Task: estimate the HSE06 result for Rh<sub>2</sub>CuAl<sub>3</sub> in #123 (remark: doubtful: it includes the strain energy of another functional's geometry).
Answer: formation enthalpy -0.98 eV atom⁻¹

Q: What does r²SCAN-L give for Ti<sub>2</sub>TaAl<sub>3</sub> in #47?
A: The formation enthalpy is -0.39 eV atom⁻¹.

Q: What does PET-MAD-S 1.6 (machine-learned potential) give for KN<sub>3</sub> in #123?
A: The formation enthalpy is -0.22 eV atom⁻¹.
Experimentally, KN3 (I4/mcm) has a formation enthalpy of -1.4 kJ/mol (298 K).

Q: What does PET-OMat-S (machine-learned potential) give for LaCu2HgSi in I4mm?
A: The formation enthalpy is -0.35 eV atom⁻¹.

Q: What does PBEsol give for Zr<sub>4</sub>W<sub>4</sub>Al<sub>3</sub>Ga in #38?
A: The formation enthalpy is -0.26 eV atom⁻¹.

Task: estimate the r²SCAN result for Ag<sub>5</sub>InGe in #123.
Answer: formation enthalpy 0.08 eV atom⁻¹

Q: What does optB88-vdW give for Cd<sub>4</sub>SeSPo<sub>2</sub> in #82?
A: The formation enthalpy is -0.45 eV atom⁻¹.

Task: estimate the PBEsol result for Nb4CN in I-4m2.
Answer: formation enthalpy -0.70 eV atom⁻¹

Q: What does r²SCAN give for CuIn<sub>2</sub>AsSe<sub>2</sub> in #119?
A: The formation enthalpy is -0.49 eV atom⁻¹.

Q: What does PET-OMat-S (machine-learned potential) give for NiAg8 in I4/mmm?
A: The formation enthalpy is 0.07 eV atom⁻¹.

Task: estimate the MS2 result for AuGe<sub>2</sub>SiP<sub>4</sub> in #42 (remark: doubtful: it includes the strain energy of another functional's geometry).
Answer: formation enthalpy 0.04 eV atom⁻¹

Task: estimate the r²SCAN result for LaZnGa in #194.
Answer: formation enthalpy -0.60 eV atom⁻¹

Task: estimate the LDA result for CdSb2PbO6 in R3.
Answer: formation enthalpy -1.20 eV atom⁻¹

Q: What does MS-B86bl give for VMn<sub>2</sub> in #12 (remark: doubtful: it includes the strain energy of another functional's geometry)?
A: The formation enthalpy is -0.02 eV atom⁻¹.

Q: What does HSE06 give for Ru<sub>2</sub>PdSi<sub>2</sub> in #127?
A: The formation enthalpy is -0.65 eV atom⁻¹.

Task: estimate the LDA result for KAg<sub>2</sub>PO<sub>4</sub> in #121 (remark: doubtful: it includes the strain energy of another functional's geometry).
Answer: formation enthalpy -1.67 eV atom⁻¹